Calculated properties

| crystal | space group | theory | result |
|---|---|---|---|
| Cs<sub>3</sub>NaRe<sub>6</sub>(CN)<sub>6</sub>Se<sub>8</sub> | Pmn2<sub>1</sub> | DFT-r2SCAN | energy separation between the two highest valence bands 0.00 eV |
| Mo<sub>3</sub>Mn | Pm-3n | r2SCAN + spin-orbit coupling | Mn orbital magnetic moment (spin quantization axis along a) 0.016 μB |